TiMo (space group Cmmm) / r2SCAN / K0: 184 GPa
Ti3RuCN3 (space group R3m) / PET-MAD-S 1.6 (machine-learned potential) / lowest zone-center optical phonon frequency (negative if imaginary): 76.03 1/cm
CsLiSO4 (space group F-43m) / B1WC / computed minimum direct energy gap: 7.049 eV
InGa2AlSb4 (space group I-4) / MS2 / computed band gap: 0.6 eV